DFT results

Within r2SCAN, the neutral oxygen vacancy (next to 1 Ge and 2 Sn) in ordered Sn0.5Ge0.5O2 (Cmmm) (24 atoms per supercell, pure elements as reference) (remark: doubtful: it includes the strain energy of another functional's geometry) is found to have a formation energy E_f of 4.3 eV.

Within MACE-MPA-0+D3(BJ) (machine-learned potential), the neutral aluminum vacancy (site 1 of 2) in Al2GaO6Sc (Cm) (30 atoms per supercell, pure elements as reference) is found to have a formation energy E_f of 12.9 eV.

Neutral silicon on the germanium site (site 1 of 2) in ordered Ge0.3Si0.7 (Imm2) (30-site supercell, μ_Si at the Si-rich limit) was studied in PBEsol, where its formation energy E_f equals 0.0 eV.

Within r2SCAN, a neutral In-on-Sc antisite in In2ScAlO4 (P-3m1) (32-atom cell, from the pure elements) is found to have a formation energy E_f of 5.5 eV.

Within MACE-MPA-0 (machine-learned potential), a neutral Si vacancy (site 2 of 2) in AlSi2TaO8 (I-4m2) (24-atom cell, from the pure elements) is found to have a formation energy E_f of 11.0 eV.

Within PBEsol, the neutral zinc vacancy (site 4 of 6) in SSe5Zn6 (P1) (24 atoms per supercell, pure elements as reference) is found to have a formation energy E_f of 3.2 eV.

A neutral Si-on-C antisite (site 2 of 8) in HfSi7C8 (Pm) (32-atom cell, from the pure elements) was studied in r²SCAN+rVV10 (remark: doubtful: it includes the strain energy of another functional's geometry), where its formation energy E_f equals 4.3 eV.

Neutral tungsten on the zinc site in double perovskite barium zinc tungstate (40 atoms per supercell, pure elements as reference) was studied in PBEsol, where its formation energy E_f equals 1.0 eV.